First-principles data

compound  space group  method  remark  result
Ga3Y  Pm-3m, cubic  r²SCAN  the crystal is unstable  energy released on reaction with solid magnesium 1.48 eV per Mg atom
Sc7Si2Te2  Imm2  r²SCAN  the crystal is unstable  energy released on reaction with solid magnesium 0.03 eV per Mg atom
Al2Bi2Y5  Cmce, orthorhombic  r²SCAN  -  energy released on reaction with solid magnesium 0.05 eV per Mg atom; weight gain in the first step of magnesium uptake 13.3 %
Al2Tl2Y5  Cmce, orthorhombic  r²SCAN  the crystal is unstable  energy released on reaction with solid magnesium 0.32 eV per Mg atom
CuNi6Ti  P4/mmm, tetragonal  r²SCAN  the crystal is unstable  energy released on reaction with solid magnesium 0.73 eV per Mg atom
V3C  Cmcm  r²SCAN  -  energy released on reaction with solid magnesium 0.00 eV per Mg atom; weight gain in the first step of magnesium uptake 0.0 %
AlEr2Ni2  Immm, orthorhombic  r²SCAN  -  energy released on reaction with solid magnesium 0.04 eV per Mg atom; weight gain in the first step of magnesium uptake 5.1 %
cubic perovskite SrCoO3  Pm-3m  r²SCAN  the crystal is unstable  energy released on reaction with solid magnesium 7.17 eV per Mg atom
SeTi2  P63/mmc, hexagonal  r²SCAN  the crystal is unstable  energy released on reaction with solid magnesium 1.47 eV per Mg atom
Cs2MgSn  Cmcm  r²SCAN  -  energy released on reaction with solid magnesium 0.00 eV per Mg atom; weight gain in the first step of magnesium uptake 0.0 %
Pr3Rh2Tl3  P-62m, hexagonal  r²SCAN  the crystal is unstable  energy released on reaction with solid magnesium 0.40 eV per Mg atom
C2V5  C2/c, monoclinic  r²SCAN  -  energy released on reaction with solid magnesium 0.00 eV per Mg atom; weight gain in the first step of magnesium uptake 0.0 %
Cd3Rh2Y3  P-62m, hexagonal  r²SCAN  -  energy released on reaction with solid magnesium 0.25 eV per Mg atom; weight gain in the first step of magnesium uptake 6.0 %
Al2Co3Fe  P-3m1, trigonal  r²SCAN  -  energy released on reaction with solid magnesium 0.00 eV per Mg atom; weight gain in the first step of magnesium uptake 0.0 %
AgIr5La8  I-4, tetragonal  r²SCAN  the crystal is unstable  energy released on reaction with solid magnesium 0.44 eV per Mg atom
As4CaMg5  P-3m1, trigonal  r²SCAN  -  energy released on reaction with solid magnesium 0.00 eV per Mg atom; weight gain in the first step of magnesium uptake 0.0 %
MgNSc3  Pm-3m, cubic  r²SCAN  -  energy released on reaction with solid magnesium 0.05 eV per Mg atom; weight gain in the first step of magnesium uptake 11.2 %
Hg3Li4Sb  Im-3m, cubic  r²SCAN+rVV10  the crystal is unstable  energy released on reaction with solid magnesium 1.98 eV per Mg atom
O3Sr2Y  Immm, orthorhombic  r²SCAN  the crystal is unstable  energy released on reaction with solid magnesium 1.04 eV per Mg atom
tetragonal pentavanadium trisilicide  -  r²SCAN  -  energy released on reaction with solid magnesium 0.00 eV per Mg atom; weight gain in the first step of magnesium uptake 0.0 %
GeNZr3  Cmcm, orthorhombic  r²SCAN  -  energy released on reaction with solid magnesium 0.00 eV per Mg atom; weight gain in the first step of magnesium uptake 0.0 %
In8SbAs7  F-43m  r²SCAN+rVV10  -  energy released on reaction with solid magnesium 0.84 eV per Mg atom; weight gain in the first step of magnesium uptake 16.3 %
Pd2PrSi2  I4/mmm, tetragonal  r²SCAN  -  energy released on reaction with solid magnesium 0.28 eV per Mg atom; weight gain in the first step of magnesium uptake 11.9 %
MgNi2O3  Immm, orthorhombic  r²SCAN+rVV10  the crystal is unstable  energy released on reaction with solid magnesium 3.66 eV per Mg atom